Computed values

## CsK2Pd4Sn2 (Fmm2, no. 42)
GGA-PBEsol results
share of the equilibrium shape on its main form of face: 70 %
flatness of the equilibrium shape: 4.25
elongation of the equilibrium shape: 1.1
sphericity of the equilibrium shape: 0.64
formation energy of a 5 nm particle: -0.260 eV per atom

## ZnAlSbTe (R3m, no. 160)
HSE results
calculated band gap: 2.05 eV

## Lu2InSi2 (Pbam, no. 55)
r²SCAN results
shear modulus: 44 GPa
Young's modulus: 112 GPa

## Cs4Li4Cu2Ga2Se5S3 (C2, no. 5)
HSEsol results
calculated band gap: 2.77 eV

## (121)-oriented AgCuZnSnTe4 surface (I-4, no. 82)
r2SCAN+rVV10 results
surface energy: 0.48 J/m²

## (100)-oriented Sr16Ge3As2Te7 surface (P1, no. 1)
r2SCAN+rVV10 results
remark: may be polar
surface energy: 0.74 J/m²

## Mn2CoAs3 (P63/mmc)
r²SCAN results
density: 6.70 g/cm³
energy above competing phases: 6 meV/atom
cohesive energy: 3.67 eV/atom
states at Fermi level: 0.31 per eV per atom

## Cs4HfO4 (Ibam)
r2SCAN+rVV10 results
net moment: 0.00 μB per atom

## Cs3GeO2F3 (I4cm, no. 108)
HSE results
calculated band gap: 5.52 eV

## NaMgSnPS (P63mc, no. 186)
HSE results
calculated band gap: 1.53 eV

## LiNb2S4 (R-3m), (0001) surface
r2SCAN+rVV10 results
work function: 6.09 eV

## BaO (P63/mmc)
GGA-PBEsol results
volume: 20.3 Å³ per atom

## La3Ga2O2Br (I-4m2, no. 119)
r2SCAN+rVV10 results
energy of formation: -2.24 eV per atom

## Y2Ni2Si2I (I4/mmm, no. 139)
r2SCAN+rVV10 results
net moment: 0.00 μB per atom

## BiSbO3 (P21/c, no. 14)
r²SCAN results
energy of formation: -1.33 eV per atom

## (110)-oriented Li5AlTe4 surface (Pmmn, no. 59), against: InP
HSE06, as a correction to r2SCAN+rVV10 results
ionisation energy by HSE06: 6.41 eV
electron affinity by HSE06: 3.34 eV